Calculated properties

atomic O adsorbed on Ru(0001) precovered with 1.9 chd per nm², 1.59 nm² cell, chd: 1,3-cyclohexadiene | optB88-vdW//rev-vdW-DF2 (remark: the same calculation in rev-vdW-DF2 missed its lab check on clean surfaces) | formation energy (reference species: H2O(g), H2(g)): -0.81 eV
hydrogen interstitial (H_i) in low-density amorphous InGaZnO4, density 5.24 g/cc, averaged over sites, E_F = CBM, ½H2 reference | HSE06 (relaxed in HSE06) (remark: a learned potential made the glass; not checked against measurements; some of its traps are shallow in r2SCAN, and may ionise in a larger cell) | energy required to form the defect in charge state -1: 0.17 eV
SiN(CH3)2 on Mo(321) | optB88-vdW//rev-vdW-DF2 (remark: the same calculation in rev-vdW-DF2 missed its lab check) | reaction energy of formation from gaseous CH4, NH3, SiH4 and H2: -0.83 eV